{"compound": "a-InGaZnO4", "system": "O atom (bonded to 1 In and 2 Ga; 2.80 Å from the defect) at an O vacancy (charge 0; the missing O was bonded to 1 In, 1 Ga and 1 Zn; nearest metals Ga at 1.8 Å, In at 2.1 Å, Zn at 2.4 Å, Ga at 2.8 Å and Ga at 3.2 Å)", "method": "r2SCAN", "remark": "not checked against measurements; a learned potential made the glass; it may ionize in a larger cell; with the core hole its sign may differ", "initial-state chemical shift of the O 1s binding energy from its mean in the defect-free film [eV]": 0.03, "O 1s binding energy shift in the initial-state approximation, relative to the same atom without the defect [eV]": 0.17}